Computed values

DD-PBE0 on r2SCAN+rVV10 geometries gives a rock-salt CaO supercell with 4 of its 16 Ca atoms replaced by Be (one quasi-random cell, stress-free, space group P1) (remark: not checked against measurements) a calculated band gap of 6.75 eV.
DD-PBE0 on HSE06 geometries gives vanadium (V, which isn't a vacancy) on Hf's site in monoclinic HfO2 in P21/c (charge 0, spin 1/2, about C1 symmetry, nucleus: O with 1 V at 1.84 Å and 2 Hf at 2.14 to 2.18 Å, 1.84 Å from the atom with the most spin) an isotropic ¹⁷O hyperfine coupling a of 7.16 MHz, an axial ¹⁷O hyperfine coupling b (A∥ = a + 2b) of -6.16 MHz, a quadrupole coupling eQVzz/h of ¹⁷O of -2.58 MHz and a net spin on the atom (in its Voronoi cell) of -0.012 electrons.
r²SCAN predicts that Pt at the coincidence interface of Mo(110) with β-Si3N4(0001) (substituting for Mo 1.2 Å from the interface plane, one solute atom per 1.05 nm², matched at 15:2 surface cells, rotated by 19.5°, Si3N4 strained by 3.6% and 1.5%) (remark: not checked against measurements; an idealized interface, with no sites tried inside the Si3N4) has a segregation energy from a substitutional site in bulk Mo (negative if bound) of -1.98 eV.
r2SCAN on rescaled PBEsol geometries gives a free-standing 1.19 nm thick (0001) film of Co in P63/mmc (6 atomic layers, with 9.6 O atoms/nm² adsorbed in an ordered layer on the top face) (remark: this method missed its lab check on elements' work functions) a work function (mean of the top and bottom faces) of 5.53 eV.
RPBE on rescaled PBEsol geometries predicts that the solute W on the (0001) surface of Ru in P63/mmc (unreconstructed, with the A step (close-packed, with a square microfacet), on the vicinal (01-19) surface with terraces 10.5 Å wide on average, between A and B steps in turn, one W per 8.1 Å of step, with W in place of a top-layer Ru atom in the terrace's middle) has a magnetic moment of W of 0.0 μB.
harmonic transition-state theory on RPBE//rev-vdW-DF2 gives the reaction ZrHCpCl2* → ZrCpCl2* + H* on Al-terminated D023-ZrAl3(110) a log10 of the forward rate constant in s⁻¹ (200 °C) of 9.0, a log10 of the forward rate constant in s⁻¹ (300 °C) of 9.8, a log10 of the forward rate constant in s⁻¹ (400 °C) of 10.3 and a log10 of the backward rate constant in s⁻¹ (300 °C, per site at unit coverages) of 10.2.
one-shot HSE06 on r2SCAN+rVV10 orbitals and geometries gives a T-phase (P42/nmc) Hf0.5Zr0.5O2 (101) film with 6 layers of metal ions and vacuum on both sides (indexed on a 3.6 × 3.6 × 5.2 Å cell, Hf and Zr in alternate planes, bare, doped with 1 Ta for Hf and 1 N for O per 45 Å² cell, dopants in the second cation layer) (remark: not checked against measurements; the doped film is only metastable) a solution energy (taking up monoclinic TaON and giving off monoclinic HfO2) of 0.104 eV per Ta.
optB86b-vdW on r2SCAN geometries predicts that vacancy-assisted Cd migration in ruthenium monosilicide in Pm-3m (on Ru's site, paired with a vacancy of Ru) (remark: the same calculation in r2SCAN missed its lab check; may not be converged with the cell's size) has an activation energy of diffusion at a fixed vacancy concentration of 3.12 eV.
detailed balance with unit sticking on RPBE//rev-vdW-DF2 predicts that NiCp(NO) adsorbed on Al-terminated NiAl(100) (remark: the same calculation in rev-vdW-DF2 missed its lab check on binding energies; an adsorbate's ring lies on the surface, and has nearly left its metal) has a log10 of the desorption rate constant in s⁻¹ (200 °C) of -4.7, a log10 of the desorption rate constant in s⁻¹ (300 °C) of -0.7 and a log10 of the desorption rate constant in s⁻¹ (400 °C) of 2.0.
r²SCAN predicts that a N–vacancy defect pair (NO–VO) in wurtzite zinc(II) oxide in P63mc (charge +1, Cs symmetry, local vibrational mode: the highest of 3 found about its light atoms) (remark: its lab check passed, but had no case like this) has a harmonic wavenumber of 705 cm-1 and a harmonic wavenumber (¹⁵N in place of ¹⁴N at the defect's N) of 685 cm-1.
r2SCAN ΔSCF on r2SCAN+rVV10 geometries gives a C atom (in a molecule with no bond to the surface; bonded to O and 2 C; one of 2 alike) of intact adsorbed hexafluoroacetylacetone (enol) on amorphous SiO2 with 4.1 OH per nm² (coverage 0.69 per nm²) (remark: not checked against measurements; one small patch, and a learned potential made the glass; the surface is metastable, as it has a lower form) a core-level C 1s binding-energy shift (relative to C bonded to O and 2 C in gaseous Hhfac, a mean over 2 such atoms) of -0.67 eV, an initial-state part of the C 1s shift (relative to C bonded to O and 2 C in gaseous Hhfac, a mean over 2 such atoms) of 0.14 eV and a final-state (screening) part of the C 1s shift (relative to C bonded to O and 2 C in gaseous Hhfac, a mean over 2 such atoms) of -0.81 eV.
r²SCAN gives an extra Pt atom in amorphous Al2O3 (charge +1, Fermi level at mid-gap, mean over cells' lowest sites) (remark: not checked against measurements; a learned potential made the glass) a solution energy (against bulk Pt) of 3.47 eV and a solution energy (against a free Pt atom) of -2.19 eV.
r2SCAN+rVV10//rev-vdW-DF2 predicts that CH3-precovered Mo(110) (7.1 CH3 per nm²) with adsorbed MoOF4 (1.12 nm² cell) (remark: the same calculation in rev-vdW-DF2 missed its lab check on clean surfaces; the layer rearranges into a higher form than its reference, and a lower one may exist; it may split as it lands) has a change in adsorption energy from the clean surface (positive if weaker) of 1.70 eV.
transition-state theory on PBEsol with r2SCAN+rVV10's prefactor gives a single In adatom at a close-packed step on vicinal W(110) (remark: the same calculation in r2SCAN+rVV10 missed its lab check on barriers) a rate per path of hopping along the step's foot (25 °C) of 4e+07 s⁻¹, a rate per path of hopping along the step's foot (100 °C) of 3.5e+08 s⁻¹, a rate per path of hopping along the step's foot (250 °C) of 4.1e+09 s⁻¹ and a rate per path of hopping along the step's foot (400 °C) of 1.6e+10 s⁻¹.
RPBE//rev-vdW-DF2 gives the reaction Ni(iPr-amd)2* → Ni(CH3CH(CH3)NC(CH2)NCH(CH3)CH3)(iPr-amd)* + H* on Ni/Si-terminated NiSi(111) precovered with 1.3 N(CH3)2 per nm² (1.54 nm² cell, iPr-amd: N,N'-diisopropylacetamidinate) (remark: the layer rearranges into a higher form than its reference, and a lower one may exist; the reactant is unbound in this method, so this means little) an activation barrier from the adsorbed reactant of 1.35 eV.
rev-vdW-DF2 gives the band of the N-C stretch of CH3 bonded to N (mixed with the N-C stretch of CH2 bonded to C and N; C-C stretch of CH3 bonded to C; the higher in wavenumber of 2 such; one mode per cell) at the reacting site after the step O-H* + Hf(NEtMe)4 → O-Hf(NEtMe)3* + HNEtMe on OH/H-terminated Si(100)-(2×1) (one of each per dimer, all OH on the same side of the dimer row) (1.2 nm² cell) (remark: not checked against measurements; the product may have lower forms) an infrared intensity (per cell, field normal to the surface) of 17 km/mol.
optB86b-vdW gives a bilayer of GaSe-type Ga2SSe (S-Ga-Ga-Se from the bottom) on GaS in AbbA CaaC stacking (sites lettered from the bottom, anions in capitals, strained to a common lattice) (remark: not checked against measurements) an electrostatic potential step (vacuum above minus below) of 263.8 mV, an interlayer shear mode of rigid layers of 15.7 cm-1 and an interlayer breathing mode of rigid layers of 28.9 cm-1.
DD-PBE0 on HSE06 geometries gives an O–vacancy defect pair (OP–VGa) in zinc-blende gallium(III) phosphide in F-43m (charge -1, spin 1/2, about C1 symmetry) a net spin on all the Ga atoms of 0.12 electrons, a net spin on all the O atoms of 0.00 electrons and a net spin on all the P atoms of 0.88 electrons.
r²SCAN predicts that a Ga atom (bonded to 4 O; 2.33 Å from the defect) at an O vacancy holding two H (charge +2; as one H on metal and a hydroxyl; the missing O was bonded to 2 Ga and 1 Zn; nearest metals Ga at 1.9 Å, Ga at 2.2 Å, Zn at 2.6 Å, Ga at 3.0 Å and Ga at 3.6 Å) in amorphous phase of In-Ga-Zn-O with 1:4:1 cation stoichiometry (remark: not checked against measurements; a learned potential made the glass; without the cell's charged background, about 0.2 eV higher per unit of positive charge; with the core hole its sign may differ) has an initial-state Ga 1s binding-energy shift (relative to its element's mean in the defect-free film) of 0.48 eV and an initial-state Ga 1s binding-energy shift (relative to the same atom without the defect) of 0.41 eV.
LAK on r2SCAN geometries predicts that an In atom (bonded to 6 O; 3.07 Å from the defect) at an O vacancy (charge +2; the missing O was bonded to 4 In; nearest metals In at 2.2 Å, In at 2.5 Å, In at 2.5 Å, In at 2.6 Å and In at 3.1 Å) in amorphous phase of In-Ga-Zn-O with 4:1:1 cation stoichiometry (remark: such values missed their lab check, which had only other elements; a learned potential made the glass) has a quadrupole coupling C_Q of ¹¹⁵In of -153 MHz.
r2SCAN+rVV10 gives a gain peak (mostly the symmetric C-H stretch of CH3 bonded to Si) in the infrared difference spectrum (after less before, reacting groups only, field normal to the surface, 20 cm-1 line width) of the step O-H* + SiMe3(NMe2) → O-SiMe3* + HNMe2 on hydroxylated monoclinic ZrO2(001) slab carrying 7.5 bridging OH groups per square nanometer (1.1 nm² cell) (remark: not checked against measurements; the product may have lower forms) an infrared intensity gained (per cell, as that of one line of the same height) of 1.3 km/mol.
r²SCAN gives a Ga atom (bonded to 4 O; 2.24 Å from the defect) at interstitial H (charge -1; as a hydroxyl; nearest metals Zn at 2.2 Å, Ga at 2.2 Å, In at 2.7 Å, Zn at 2.8 Å and Ga at 3.1 Å) in amorphous In-Ga-Zn oxide (In:Ga:Zn = 1:2:1) (remark: such values missed their lab check; a learned potential made the glass; metals trap two of the electrons, and in HSE06 such forms are almost never as stable as charge +1) a quadrupole coupling C_Q of ⁷¹Ga of -19.3 MHz and a field-gradient asymmetry η of 0.17.
B3LYP-D4/C-PCM gives the first transition state in the aqueous cleavage of the Ge-F bond of Ge(OH)3-F by HF (3 further explicit waters, etchant at 1 mol/L, associative path; at this point: Ge-F forms and H transfer) a Ge-F distance (bond to the leaving group) of 1.781 Å, a magnitude of the imaginary frequency of 139 cm-1, a Ge-F distance (forming bond) of 2.409 Å and an angle between the forming bond and the bond to the leaving group of 172 degrees.
r²SCAN gives Al0.67Sc0.33N (wurtzite), Ca content 8.33% and Ti content 8.33% of cation sites (stress-free, one quasi-random Al24Sc16Ti4Ca4N48 cell) a longitudinal sound speed along c at open circuit of 8.09 km/s.
HSE06 gives substitutional Ga on an Hf site near the amorphous HfO2/amorphous InGa3Zn2O8 interface (1.7 Å into the amorphous HfO2 from interface 1, at a site bonded to 5 O) (remark: one site in one model; shallow levels aren't counted) a stable charge with the Fermi level at the VBM of amorphous InGa3Zn2O8 of 0.00 e and a stable charge with the Fermi level at the CBM of amorphous InGa3Zn2O8 of -1 e.
binary-encounter-Bethe (BEB) theory on Hartree-Fock orbitals with an ωB97M-V threshold predicts that gaseous Pd(OH)(dmap) (name: (1-dimethylamino-2-propoxo)(hydroxo)palladium) (remark: not checked against measurements) has a total electron-impact ionization cross section at 8 eV of 0.00457 Å², a total electron-impact ionization cross section at 10 eV of 0.285 Å², a total electron-impact ionization cross section at 12 eV of 0.799 Å², a total electron-impact ionization cross section at 15 eV of 2.31 Å², a total electron-impact ionization cross section at 20 eV of 6.69 Å² and a total electron-impact ionization cross section at 30 eV of 13.9 Å².
r²SCAN predicts that an In atom (bonded to 6 O; 2.71 Å from the defect) at interstitial H (charge -1; as a hydroxyl; nearest metals In at 2.5 Å, In at 2.7 Å, In at 2.7 Å, In at 2.7 Å and In at 2.8 Å) in amorphous In-Ga oxide (In:Ga = 2:1) (remark: such values missed their lab check, which had only other elements; a learned potential made the glass; metals trap two of the electrons, and in HSE06 such forms are almost never as stable as charge +1; includes a lasting rearrangement of the glass) has a quadrupole coupling C_Q of ¹¹⁵In of -176 MHz and a field-gradient asymmetry η of 0.24.
LAK with a full core hole on r2SCAN geometries gives an O atom (neighbours Zn at 1.96 Å (which has 4 O), Zn at 2.03 Å (4 O), Zn at 2.05 Å (4 O), Zn at 2.10 Å (4 O)) in amorphous gallium-zinc oxide (1:5 Ga:Zn) (defect-free, quenched sample 2, 1 eV broadening, energy scale calibrated to ZnO's measured peak) (remark: not checked against measurements; a learned potential made the glass) a peak cross-section of the O K-edge absorption (1st of 2 peaks) of 1.10 Mb and a peak cross-section of the O K-edge absorption (2nd of 2 peaks) of 0.75 Mb.
LAK on r2SCAN geometries predicts that an In atom (neighbours O at 2.12, 2.26 and 2.49 Å; H at 1.88 Å; nearest metal Ga at 2.87 Å; 1.88 Å from the defect) with the most spin in its sphere at an O vacancy with one H 2.7 Å away (charge 0; as H on metal; the missing O was bonded to 1 In, 1 Ga and 1 Zn; the metals nearest to the vacant site are In at 2.0 Å, Zn at 2.1 Å, Zn at 2.3 Å, Zn at 3.1 Å and In at 3.2 Å) in InGaZnO4 in the amorphous phase (remark: a learned potential made the glass; the structure isn't a minimum in HSE06; it may ionize in a larger cell; this form is never the stable one in HSE06) has a net s spin on the atom (in its PAW sphere) of 0.161 electrons, a net p spin on the atom (in its PAW sphere) of 0.067 electrons and a net d spin on the atom (in its PAW sphere) of -0.005 electrons.
PBEsol on r2SCAN geometries gives dissolved Al in dinickel silicide in Pnma (rich limits set by the pure elements or spontaneous vacancies, ignoring other compounds) (remark: the same calculation in r2SCAN missed its lab check) an equilibrium activation energy of diffusion by Ni vacancies, from its most stable site (Ni-rich) of 5.00 eV and an equilibrium activation energy of diffusion by Ni vacancies, from its most stable site (Si-rich) of 1.50 eV.
PBEsol on HSE06 geometries gives a Ca–Cl defect pair (CaGa–ClO) in beta-gallium(III) oxide in C2/m (charge +1, spin 1/2, on the O site with 3 Ga at a mean 1.91 Å and the Ga site with 6 O at a mean 2.00 Å, about C1 symmetry, nucleus: Ga with 4 O at 1.83 to 1.87 Å, 4.32 Å from the atom with the most spin) a quadrupole coupling eQVzz/h of ⁶⁹Ga of 15.4 MHz and a net spin on the atom (in its Voronoi cell) of 0.001 electrons.
HSE06 on r2SCAN geometries predicts that a Zn atom (bonded to 3 O; to 4 O without the defect; 2.95 Å from the defect) at interstitial H (charge -1; as a hydroxyl; nearest metals Zn at 2.5 Å, Zn at 2.6 Å, In at 2.7 Å, In at 2.8 Å and In at 2.9 Å) in amorphous indium-zinc oxide (2:1 In:Zn) (remark: such values missed their lab check; a learned potential made the glass; metals trap two of the electrons, and in HSE06 such forms are almost never as stable as charge +1; includes a lasting rearrangement of the glass) has a quadrupole coupling C_Q of ⁶⁷Zn of 49.2 MHz.